Calculated properties

Q: What does GFN1-xTB (tight binding) give for ordered AlP₀.₈As₀.₂ in R3m?
A: The shear modulus (Hill average) is 35.98 GPa, the Young's modulus (Hill average) is 91.99 GPa, the elastic constant C11 is 125.1 GPa, the elastic constant C12 is 45.26 GPa, the elastic constant C13 is 36.97 GPa and the elastic constant C33 is 133.6 GPa.